{"compound": "aminated monoclinic HfO2(001), with 3.8 bridging NH2 and 3.8 bridging OH per nm²", "system": "reaction N-H* + HfCl4 → N-HfCl3* + HCl (first ligand exchange), 1.06 nm² cell", "method": "RPBE//r²SCAN+rVV10", "remark": "r2SCAN+rVV10 missed its lab check on barriers; other bonds change too; the path ends above the lowest product, and the step's own rise may be far lower", "overall activation energy, largest rise from any state to a later one, with desorption included [eV]": 1.85}
{"compound": "pristine (001) facet of monoclinic-phase ZrO2", "system": "etch step *OH + *OH → *O + H2O(g) (H2O forming from OH and a neighbouring OH; once the site has reacted with 2 HF), simulation cell of 1.07 nm²", "method": "HSE06-D3(BJ)//r²SCAN+rVV10", "remark": "not checked against measurements; a better way to the gas may need less; the initial surface may have a lower form; the surface is metastable, as it has a lower form", "overall activation energy (maximum energy rise from any state to any later state, desorption included) [eV]": 2.37}
{"compound": "out-diffusion of hydrogen at the (10-10) face of ruthenium", "system": "least tightly bound of 7 adsorbed H per cell (10.1 per nm²), returning to its most stable surface site from its most stable site up to 2.15 Å below, with the others kept on the surface", "method": "RPBE on rescaled rev-vdW-DF2 geometries", "remark": "not checked against measurements", "overall barrier height excluding zero-point energy [eV]": 0.14}
{"compound": "Ni(111) with 1.2 Cl/nm² on the terrace", "system": "etch step *Ni + *Cl → NiCl(g) (the Ni is an adatom, and takes Cl from the terrace), surface area of 0.83 nm² per cell", "method": "RPBE//r²SCAN+rVV10", "remark": "not checked against measurements; a higher saddle may lie on the way; the open-shell product is less sure", "overall energy barrier, desorption included (largest energy rise from any state to any later state) [eV]": 2.33}
{"compound": "H migration toward the surface in the Si/Ti-terminated C54-TiSi2(131) slab", "system": "axes a < b < c, 1.4 H atoms/nm², from its most stable site 2.15 to 4.3 Å deep to that up to 2.15 Å deep", "method": "BEEF-vdW on rescaled rev-vdW-DF2 geometries", "remark": "not checked against measurements", "overall barrier height excluding zero-point energy [eV]": 0.38}
{"compound": "(101) face of low cristobalite (SiO2) bearing 4.9 Cl atoms per nm²", "system": "etch step (*O)3SiCl + HF(g) + NH3(g) → (*O)2SiClF + *OH + NH3(g) (HF breaking the Si-O back bond, with NH3 as the proton's relay), simulation cell of 1.63 nm²", "method": "HSE06-D3(BJ)//r²SCAN+rVV10 with a ωB97M-V cluster correction", "remark": "r2SCAN+rVV10 missed its lab check on barriers; a better way to the gas may need less", "overall activation energy (maximum energy rise from any state to any later state, desorption included) [eV]": 1.07}
{"compound": "diffusion of F toward the bulk at the Si/Ti-terminated Ti5Si3(0001) surface", "system": "4.2 F/nm² adlayer (2/cell), weakest-bound atom, subsurface ≤ 2.15 Å deep → 2.15–4.3 Å deep, most stable site of each range, rest on the surface", "method": "BEEF-vdW on rescaled rev-vdW-DF2 geometries", "remark": "not checked against measurements; run without spin, though it may be magnetic", "overall barrier height excluding zero-point energy [eV]": 1.58}
{"compound": "F-terminated α-Al2O3(0001) (15.3 F/nm²)", "system": "ligand transfer F* + Al(CH3)3 → CH3* + AlF(CH3)2, which hands CH3 to a top Al atom (originally bonded to 3 O and 3 F; already with 1 CH3 in place of as many F), surface area of 1.37 nm² per cell", "method": "RPBE//r²SCAN+rVV10", "remark": "r2SCAN+rVV10 missed its lab check on barriers; a surface atom is also pulled from its site; other bonds change too; the product has a lower form", "overall energy barrier, desorption included (largest energy rise from any state to any later state) [eV]": 2.57}